Task: estimate the RPBE result for Ti at the Σ5 (210)[001] symmetric tilt grain boundary in bcc W (1.11 solutes per nm² of boundary) (remark: the same calculation in r2SCAN missed its lab check).
Answer: solute segregation energy from its most stable site in bulk W to the most favourable segregation site (negative for exothermic segregation) -0.06 eV